First-principles data

Cs<sub>2</sub>MnTe<sub>2</sub> [C2/c] was studied in r2SCAN meta-GGA, where its largest local spin magnetic moment μ<sub>spin</sub> equals 4.351 Bohr magnetons. Measurements on OZn (P63mc) find an electron affinity of 4.2 eV (approximate value). Within DFT (PBEsol), the OZn (110) surface [F-43m] (9.7 Å thick film) is found to have an electron affinity χ of 4.9 eV. Hf3ZrS4Te4 [Cm] was studied in DFT (PBE), where its electronic DOS in a window of about ±0.4 eV centered on the Fermi energy equals 0.204 states/eV per atom. A neutral In vacancy (V<sub>In</sub>) (next to 1 P and 3 Sb) in AlIn<sub>3</sub>P<sub>2</sub>Sb<sub>2</sub> [R3m] (cell size N<sub>atoms</sub> = 32) was studied in DFT (PBEsol), where its mean radial displacement of the defect's first coordination shell (positive outward) equals -0.521 Å and its maximum displacement of a host atom from its unrelaxed position equals 0.581 Å. Within DFT (PBE), Al<sub>2</sub>AsGa<sub>2</sub>NP<sub>2</sub> [Pm] (remark: doubtful) is found to have an electronic DOS in a window of about ±0.4 eV centered on the Fermi energy of 0.086 states/eV per atom. NbSi<sub>4</sub>Ti [Amm2] was studied in PET-MAD-S 1.6 (machine-learned potential), where its volume per atom equals 14 Å³ per atom. Within HSE06@PBE, the S<sub>2</sub>Zr (001) surface [P2<sub>1</sub>/c] (9.3 Å thick film) is found to have a calculated direct gap E<sub>g</sub>,dir of 2.229 eV. The (11-20) surface of Li2BiNbO6 [R-3] (5.3 Å film) was studied in BLYP, where its ionisation energy equals 6.5 eV. Si replacing As (Si<sub>As</sub>) in AsGa<sub>4</sub>P<sub>2</sub>Sb [Amm2] (on 1 of 4 sublattice sites) was studied in DFT-LDA (remark: doubtful: it includes the strain energy of another functional's geometry), where its substitution energy equals 1.1 eV. C substituting for N (site 1 of 3) in HfZr4N5 [C2/m] (1 in 15) was studied in r²SCAN+rVV10, where its electronic DOS in a window of about ±0.4 eV centered on the Fermi energy equals 0.301 states/eV per atom. Within DFT (PBEsol), SrCu2Sb2 [P4/nmm] is found to have an E<sub>form</sub> of -0.5 eV/atom. Within DFT (PBE), the HfN<sub>3</sub>Ti<sub>2</sub> (001) surface [Immm] (13.7 Å thick film) is found to have an E<sub>vac</sub> − E<sub>F</sub> of 3.2 eV. AsPNb2O8 [Pc] was studied in DFT (PBEsol) (remark: doubtful), where its electron effective mass equals 0.90 m0. Within optB88-vdW, the CdO<sub>3</sub>Sn (100) surface [C2/m] (11.6 Å thick film) is found to have an electron affinity χ of 6.3 eV. A nanosheet of S<sub>11</sub>Sb<sub>8</sub>Te was studied in r2SCAN meta-GGA (remark: doubtful: it includes the strain energy of another functional's geometry), where its E<sub>mix</sub> (reference: Sb<sub>2</sub>Te<sub>3</sub> and Sb<sub>2</sub>S<sub>3</sub> sheets of the same type) equals 21.40 meV per atom. the HfO<sub>4</sub>Ti (001) surface [C2/m] (21.7 Å thick film) was studied in DFT (PBE) (remark: doubtful: it includes the strain energy of another functional's geometry), where its specific surface energy equals 0.8 J m-2.